Ni₃Bi₄ (space group No. 12) by GGA-PBE -> shortest Bi–neighbor distance in the first coordination shell 2.712 Å
BiAlO₃ (space group No. 160), biaxially strained by -2.4% in the (0001) plane by r²SCAN (remark: doubtful) -> shortest Bi–neighbor distance in the first coordination shell 2.277 Å, maximum distance from Bi to its first-shell neighbors 2.277 Å
Na₂Bi₂SO₃ (space group No. 44), at 4 GPa by GGA-PBE (remark: doubtful) -> shortest Bi–neighbor distance in the first coordination shell 2.240 Å
Bi₂IBr (space group No. 8) by PBE+D3(BJ) -> shortest Bi–neighbor distance in the first coordination shell 2.948 Å, maximum distance from Bi to its first-shell neighbors 3.109 Å
CsBi (space group No. 14) by GGA-PBE -> shortest Bi–neighbor distance in the first coordination shell 3.069 Å, maximum distance from Bi to its first-shell neighbors 3.092 Å
Bi₂Sb₂P₃I₃ (space group No. 8) by PBE+D3(BJ) -> shortest Bi–neighbor distance in the first coordination shell 2.648 Å, maximum distance from Bi to its first-shell neighbors 2.676 Å
BiSb₃Se₄Te₂ (space group No. 6) by PBE+D3(BJ) -> shortest Bi–neighbor distance in the first coordination shell 2.898 Å, maximum distance from Bi to its first-shell neighbors 3.178 Å